WC (P-6m2), K migration by the vacancy mechanism, on W's site, paired with a vacancy of W | PBEsol on r2SCAN geometries (remark: the same calculation in r2SCAN missed its lab check; may not be converged with the cell's size) | diffusion activation energy at constant vacancy concentration: 2.03 eV
(01-12) facet of InF3, reaction In(acnac)* + F* + Hacnac(g) → In(acnac)2* + HF(g) (acnac = 4-iminopent-2-en-2-olate) at a top In atom (originally bonded to 6 F), 1.17 nm² cell | r2SCAN+rVV10 (remark: not checked against measurements; a state may be metastable; crowded by its periodic images) | reaction energy ΔE for taking up the ligand: -0.09 eV